{"formula": "BaSr2Bi2", "sg": "P-3m1", "xc": "mTASK", "reciprocal of the direction-averaged inverse hole effective mass [m_e]": 0.371}
{"formula": "Hf3TiRh4Sb4", "sg": "P-43m", "xc": "GGA-PBEsol", "reciprocal of the direction-averaged inverse hole effective mass [m_e]": 0.459, "shear modulus (VRH average) [GPa]": 67.17, "VRH-averaged elastic modulus E [GPa]": 176.2, "C11 [GPa]": 238.6, "C12 [GPa]": 115.0}
{"formula": "AgLu2AsSe2", "sg": "I-4m2", "xc": "MS0", "reciprocal of the direction-averaged inverse hole effective mass [m_e]": 0.807}
{"formula": "ordered Rb0.5K0.5AgSe", "sg": "P4mm", "xc": "HSE", "remark": "doubtful", "reciprocal of the direction-averaged inverse hole effective mass [m_e]": 0.826}
{"formula": "MgAs2O6", "sg": "P-31m", "xc": "r²SCAN", "remark": "doubtful", "reciprocal of the direction-averaged inverse hole effective mass [m_e]": 3.153}
{"formula": "Be3CdSeTe3", "sg": "R3m", "xc": "r²SCAN", "reciprocal of the direction-averaged inverse hole effective mass [m_e]": 0.386}
{"formula": "titanium orthosilicate (TiSiO4)", "sg": "Cmmm", "xc": "GGA-PBEsol", "reciprocal of the direction-averaged inverse hole effective mass [m_e]": 1.778, "shear modulus (VRH average) [GPa]": 149.7, "VRH-averaged elastic modulus E [GPa]": 375.9, "Poisson's ratio from the Hill-averaged bulk and shear moduli": 0.256, "longitudinal wave velocity of the polycrystalline aggregate [km/s]": 10.36}
{"formula": "InGaScAsS3", "sg": "Cm", "xc": "GGA-PBEsol", "reciprocal of the direction-averaged inverse hole effective mass [m_e]": 0.460, "shear modulus (VRH average) [GPa]": 7.59, "VRH-averaged elastic modulus E [GPa]": 20.73, "highest phonon frequency at q = 0 for the cell used in the calculation [1/cm]": 405.3, "Ga2ScAsS3–In2ScAsS3 mixing energy (Cm endmembers as reference) [meV/atom]": 15.76, "Poisson's ratio from the Hill-averaged bulk and shear moduli": 0.365}
{"formula": "KMgTeI", "sg": "P3m1", "xc": "GGA-PBEsol", "reciprocal of the direction-averaged inverse hole effective mass [m_e]": 0.473, "shear modulus (VRH average) [GPa]": 8.33, "VRH-averaged elastic modulus E [GPa]": 22.14, "C11 [GPa]": 35.70, "C12 [GPa]": 14.02}
{"formula": "K2InH5", "sg": "P4/mmm", "xc": "r²SCAN+D3(BJ)", "reciprocal of the direction-averaged inverse hole effective mass [m_e]": 0.729}
{"formula": "MgZn2In2O6", "sg": "R3m", "xc": "r²SCAN", "reciprocal of the direction-averaged inverse hole effective mass [m_e]": 0.946}
{"formula": "Mg6NPAs2", "sg": "Fm-3m", "xc": "r²SCAN", "reciprocal of the direction-averaged inverse hole effective mass [m_e]": 0.221}
{"formula": "Cs2CaZn2Se3S", "sg": "Cm", "xc": "GGA-PBEsol", "remark": "doubtful", "reciprocal of the direction-averaged inverse hole effective mass [m_e]": 0.609}
{"formula": "YInSe2", "sg": "R-3m", "xc": "WC", "reciprocal of the direction-averaged inverse hole effective mass [m_e]": 0.188}
{"formula": "Cu3AlGa2O6", "sg": "C2/m", "xc": "GGA-PBEsol", "remark": "doubtful", "reciprocal of the direction-averaged inverse hole effective mass [m_e]": 1.550}
{"formula": "Na2AgTiF7", "sg": "Cm", "xc": "GGA-PBEsol", "remark": "doubtful", "reciprocal of the direction-averaged inverse hole effective mass [m_e]": 9.238}
{"formula": "KMgPCl6", "sg": "P312", "xc": "PBEsol+D3", "remark": "doubtful", "reciprocal of the direction-averaged inverse hole effective mass [m_e]": 5.869}
{"formula": "Al6N5As", "sg": "P31m", "xc": "GGA-PBEsol", "remark": "doubtful", "reciprocal of the direction-averaged inverse hole effective mass [m_e]": 1.618}
{"formula": "YScIn2N4", "sg": "P4mm", "xc": "GGA-PBEsol", "remark": "doubtful", "reciprocal of the direction-averaged inverse hole effective mass [m_e]": 0.761}
{"formula": "NbCoSi", "sg": "F-43m", "xc": "BEEF-vdW", "reciprocal of the direction-averaged inverse hole effective mass [m_e]": 0.560, "shear modulus (VRH average) [GPa]": 104.6, "VRH-averaged elastic modulus E [GPa]": 265.0, "C11 [GPa]": 326.3, "C12 [GPa]": 121.3}
{"formula": "Na3PTe4", "sg": "I-43m", "xc": "HLE17", "reciprocal of the direction-averaged inverse hole effective mass [m_e]": 0.749}
{"formula": "ZrSn2S5Se", "sg": "P3m1", "xc": "LDA", "reciprocal of the direction-averaged inverse hole effective mass [m_e]": 0.563, "shear modulus (VRH average) [GPa]": 25.93, "VRH-averaged elastic modulus E [GPa]": 64.59, "C11 [GPa]": 140.6, "C12 [GPa]": 34.07}
{"formula": "ordered CdSiP1.5As0.5", "sg": "C2", "xc": "LDA", "reciprocal of the direction-averaged inverse hole effective mass [m_e]": 0.221}
{"formula": "ordered AlAs0.8Sb0.2", "sg": "I-4", "xc": "r²SCAN", "reciprocal of the direction-averaged inverse hole effective mass [m_e]": 0.257}
{"formula": "LuYTl2Te3S", "sg": "Pm", "xc": "r²SCAN", "reciprocal of the direction-averaged inverse hole effective mass [m_e]": 0.273}
{"formula": "La6MoO12", "sg": "R-3", "xc": "optB88-vdW", "remark": "doubtful", "reciprocal of the direction-averaged inverse hole effective mass [m_e]": 3.102}
{"formula": "In4AsP3", "sg": "Cm", "xc": "HSE", "reciprocal of the direction-averaged inverse hole effective mass [m_e]": 0.185, "InP–InAs mixing energy (P63mc endmembers as reference) [meV/atom]": 4.989}
{"formula": "CaPb2Cl6", "sg": "C2/m", "xc": "r²SCAN+rVV10", "reciprocal of the direction-averaged inverse hole effective mass [m_e]": 2.149, "highest phonon frequency at q = 0 for the cell used in the calculation [1/cm]": 252.8}
{"formula": "BaMg3O4", "sg": "Cmmm", "xc": "vdW-DF-cx", "reciprocal of the direction-averaged inverse hole effective mass [m_e]": 1.045}
{"formula": "HfPb2SiO8", "sg": "I-4m2", "xc": "GGA-PBEsol", "reciprocal of the direction-averaged inverse hole effective mass [m_e]": 3.831, "C11 [GPa]": 242.5, "C12 [GPa]": 69.70, "C13 [GPa]": 110.4, "C33 [GPa]": 357.2}
{"formula": "GaAl2As3", "sg": "C222", "xc": "GGA-PBEsol", "reciprocal of the direction-averaged inverse hole effective mass [m_e]": 0.183, "shear modulus (VRH average) [GPa]": 40.57, "VRH-averaged elastic modulus E [GPa]": 102.3, "Poisson's ratio from the Hill-averaged bulk and shear moduli": 0.261, "Vickers hardness H_V from an empirical formula [GPa]": 6.126}
{"formula": "In2SMoO8", "sg": "Cmmm", "xc": "r²SCAN+D3(BJ)", "remark": "doubtful", "reciprocal of the direction-averaged inverse hole effective mass [m_e]": 1.117}